| Formula | Symmetry | Case | Theory | Result |
|---|---|---|---|---|
| Fe2Co2N | P4/mmm | at 10 GPa | vdW-DF-C09 | net magnetic moment 1.48 μB/atom |
| TaWMo | Fmm2 | -1.5% uniaxial strain along [100] | PBE | volume 16.5 Å³/atom |